Calculations on a neutral La monovacancy (7-fold site) in La5Pb3Sb (#193) (supercell of 36 atoms) with HSE06 yield a density of states within about 0.4 eV of the Fermi level of 0.525 states/eV per atom.